Simulation summary

crystal, case, theory, remark, result
"initially bare Al(111), after adsorbing 10.9 S per nm²", 0.83 nm² cell, RPBE//r2SCAN+rVV10, "a rebuilt layer, which a real surface needn't reach; r2SCAN+rVV10 missed its lab check on level shifts", work function 4.39 eV; change in work function from the unmodified surface 0.37 eV
P42/mnm SnO2 containing 5.7×10²⁰ Ge atoms/cm³ in place of 2.08% of the Sn atoms, "neutral dopants on a regular lattice, r2SCAN cell of the dopant-free crystal, SOC off", LAK on r2SCAN geometries, not checked against measurements, number of free carriers per dopant in the host's bands 0.00